Fm-3m VH2(111) on Pnna SnWO4(100) | r2SCAN+rVV10 with HSE06 band edges (remark: this method failed a lab check: a barrier's change between two metals on one substrate) | electron injection barrier: 0.14 eV | hole injection barrier: 1.63 eV
Rh (111) on a MgF<sub>2</sub> (101) substrate | r2SCAN+rVV10 | interfacial distance: 2.36 angstrom
Zr<sub>2</sub>Rh/InGaP<sub>2</sub> (110) Schottky junction | r2SCAN with HSE06 band edges (remark: this method failed its lab check) | electron injection barrier: 0.74 eV | hole injection barrier: 1.00 eV
fcc Pd (110)/tetragonal AlGaAs<sub>2</sub> (100) [zincblende (110)] stack | r2SCAN+rVV10 (remark: this method failed a lab check: work of separation) | work of separation: 3.18 J/m²
CaZrO<sub>3</sub>–Ba<sub>0.5</sub>Sr<sub>0.5</sub>TiO<sub>3</sub> heterointerface on CaZrO<sub>3</sub>(001) | a dielectric-dependent hybrid + spin-orbit coupling | E<sub>v</sub>(first layer) - E<sub>v</sub>(second layer): -0.822 eV | calculated band gap E<sub>g</sub> of the first layer: 6.155 eV | calculated band gap E<sub>g</sub> of the second layer: 3.195 eV
tetragonal TiAl<sub>3</sub> (112)/cubic Y<sub>2</sub>O<sub>3</sub> (110) stack | r2SCAN+rVV10 | closest atomic contact across the interface: 1.85 angstrom | interface dipole potential: 2.20 eV
α-MoB (001)/tetragonal InGaP<sub>2</sub> (112) [zincblende (110)] stack | r2SCAN+rVV10 (remark: this method failed a lab check: work of separation) | work of separation: 2.01 J/m²
rhombohedral Ba<sub>2</sub>NF (0001)/zircon-type ZrSiO<sub>4</sub> (100) stack | r2SCAN+rVV10 | work of separation: 1.14 J/m² | closest atomic contact across the interface: 2.03 angstrom | interface dipole potential: -0.95 eV